We ran r2SCAN+rVV10 on C$_{12}$H$_{11}$N$_3$O$_5$ in P2$_1$ and found that its bulk modulus B is 15 GPa. We ran r2SCAN+U on CrBaAsO$_6$ in P312 and found that its zz component of the Ba electric-field-gradient tensor in its principal axis system is -9.24 ×10²¹ V/m², its EFG asymmetry parameter η at the Ba site is 0.00, its unsigned quadrupole coupling constant (QCC) of Ba is 52.8 MHz, its Ba NQR frequency ν$_{NQR}$ (highest line) is 26.4 MHz, its zz component of the Cr electric-field-gradient tensor in its principal axis system is -11.3 ×10²¹ V/m² and its EFG asymmetry parameter η at the Cr site is 0.02.